DFT results

Task: estimate the PET-OMat-S (machine-learned potential) result for Fe4CoPdNi2 in #139.
Answer: formation energy from the elements 0.0 eV per atom

Task: estimate the BEEF-vdW result for In3Al2N2As3 in #160 (+2.4% biaxial strain in the (0001) plane).
Answer: electronic density of states near the Fermi level (within about 0.2 eV) 0.074 states/eV per atom

Task: estimate the HSE06 result for CaLaGaSn in #38.
Answer: formation energy from the elements -0.7 eV per atom

Task: estimate the HSE06 result for LaRhTl4Si2 in P4/mmm.
Answer: VRH shear modulus G 13.34 GPa, Young's modulus (Voigt–Reuss–Hill average) 37.50 GPa, elastic constant C11 77.56 GPa, elastic constant C12 71.65 GPa, elastic constant C13 53.38 GPa and elastic constant C33 82.02 GPa

Task: estimate the HSE06 result for TiTa5Ge3 in #146 (+1.6% biaxial strain in the (0001) plane, other dimensions held).
Answer: calculated E_gap 0.0 eV

Q: What does r2SCAN give for Ca2VO4 in #122 (spins ferromagnetic)?
A: The strong optical absorption onset E_onset at 10 μm⁻¹ is 4.339 eV, the 589 nm reflectivity is 10.57 %, the index of refraction n for 589 nm light is 1.958, the 589 nm extinction coefficient is 0.090, the index of refraction n for 193 nm light is 1.933 and the 193 nm extinction coefficient is 0.981.

Task: estimate the r2SCAN result for hexagonal close-packed lutecium (+0.75% uniaxial strain along [11-20]).
Answer: electronic density of states near the Fermi level (within about 0.2 eV) 1.645 states/eV per atom, Fermi velocity averaged over the Fermi surface 3.040 10⁵ m/s, ΔE vs. the undeformed cell 0.431 meV/atom and longitudinal stress in uniaxial tension (+) or compression (−) 0.603 GPa

Q: What does LDA give for Ta2NbMo3 in R-3m?
A: The electronic density of states near the Fermi level (within about 0.2 eV) is 0.776 states/eV per atom.

Q: What does HISS give for Fe5Ru4Si3 in #44?
A: The calculated E_gap is 0.0 eV.

Task: estimate the evGW0@r2SCAN result for Ag4Zn2SnSiO8 in #1 (-1.6% biaxial strain in the (100) plane).
Answer: calculated E_gap 1.6 eV

Q: What does PET-OMAD-S (machine-learned potential) give for Ge6S2SeTe3 in #47?
A: The cell volume per atom is 23 A^3/atom.

Q: What does DD-PBE0 give for C20H10F8O4 in #2?
A: The calculated E_gap is 4.8 eV.